{"formula": "a Si vacancy near the interface of HfO2 on Si(001)", "case": "0.3 Å into the Si from interface 2, the lower (001) face of Si against HfO2, at a site bonded to 2 O + 2 Si", "xc": "HSE06", "remark": "one site in one model; the defect moves or rebonds away from this site; this method missed its lab check", "isotropic Si-29 hyperfine coupling of the atom with the most spin (charge state +1) [MHz]": -623.1}
{"formula": "interstitial H near the interface of SiO2 on Si0.75Ge0.25(110) strained to Si", "case": "0.3 Å into the Si0.75Ge0.25 from interface 1, bonded to 2 Si at charge +1, bonded to 1 Si at charge -1", "xc": "HSE06", "remark": "one site in one model; its rebonding leaves an atom further out short of a bond; this method missed its lab check", "isotropic Si-29 hyperfine coupling of the atom with the most spin (charge state 0) [MHz]": -277.2}
{"formula": "interstitial O near the Si(001)/HfSiO4 interface", "case": "0.5 Å into the Si from interface 2, the lower (001) face of Si against HfSiO4, bonded to 3 Si at charge +2, bonded to 2 Si at charge -2", "xc": "HSE06", "remark": "one site in one model; its rebonding leaves an atom further out short of a bond; this method missed its lab check", "isotropic Si-29 hyperfine coupling of the atom with the most spin (charge state -1) [MHz]": -194.0}
{"formula": "interstitial C near the interface of Al2O3 on 4H-SiC(0001)", "case": "1.0 Å into the amorphous Al2O3 from interface 1, the Si face, (0001), of 4H-SiC against Al2O3, bonded to 1 O + 1 Si at charge +2, bonded to 1 Al + 1 H + 1 O + 1 Si at charge -2", "xc": "HSE06", "remark": "one site in one model; the defect moves or rebonds away from this site; this method missed its lab check", "isotropic Si-29 hyperfine coupling of the atom with the most spin (charge state -1) [MHz]": -543.0}